Simulation summary

1. uncoated rutile-phase TiO$_2$(110), ordered monolayer of the phosphonic acid C6H6F9O3P (R-PO(OH)2 → RPO3H* + H*, R = 1H,1H,2H,2H-perfluorohexyl, H* on a surface anion), 2.61 molecules/nm², 1 per cell: optB88-vdW on rev-vdW-DF2 geometries (remark: not checked against measurements; sensitive to the slab's thickness) reaction energy per molecule (from the uncoated surface and the gas, negative if favourable) -3.38 eV
2. gas-phase silylation Ru(Me-amd)2(CO)2 + SiH2Cl2 → Ru(Me-amd)(SiHCl2)(CO)2 + HMe-amd, HMe-amd: N,N'-dimethylacetamidine, Me-amd: N,N'-dimethylacetamidinate: ωB97X-V Ru-Si distance (new bond in the first product) 2.27 Å, Ru-Si Mayer bond order (new bond in the first product) 1.10, Hirshfeld charge on the Ru in the first product 0.31 e